First-principles data

Calculations on MnFe3Al4 [I4/mmm, no. 139] with r²SCAN yield a modulus of rigidity of 57 GPa and a Young's modulus E of 148 GPa. Calculations on Cs2SiSe3 [C2/m, no. 12] with r2SCAN+rVV10 yield a modulus of rigidity of 7 GPa and a Young's modulus E of 19 GPa. With r2SCAN+U, we obtain for SrAu2O4 [I4_1/a, no. 88] a modulus of rigidity of 45 GPa and a Young's modulus E of 119 GPa. With r2SCAN+rVV10, we obtain for Sc2NiAs [Amm2, no. 38] a modulus of rigidity of 67 GPa and a Young's modulus E of 168 GPa. Calculations on La2In3Ge3 [Pmmm] with r²SCAN yield a modulus of rigidity of 31 GPa and a Young's modulus E of 80 GPa. With r²SCAN, we obtain for perovskite YTiO3 [Pnma] a modulus of rigidity of 84 GPa and a Young's modulus E of 219 GPa. With r²SCAN, we obtain for MgZrPt4 [F-43m] a modulus of rigidity of 75 GPa and a Young's modulus E of 201 GPa. Calculations on RbScS2 [P6_3/mmc, no. 194] with r²SCAN yield a modulus of rigidity of 32 GPa and a Young's modulus E of 80 GPa. Calculations on Zn2Ti3O8 [P6_3mc, no. 186] with r2SCAN+U yield a modulus of rigidity of 58 GPa and a Young's modulus E of 157 GPa. With r²SCAN, we obtain for ThSe [P4/nmm] a modulus of rigidity of 28 GPa and a Young's modulus E of 76 GPa. Calculations on silicon(II) sulfide [Pnma, no. 62] with r²SCAN yield a modulus of rigidity of 26 GPa and a Young's modulus E of 59 GPa. Calculations on Y6Ni2Pt [Immm, no. 71] with r²SCAN yield a modulus of rigidity of 26 GPa and a Young's modulus E of 68 GPa.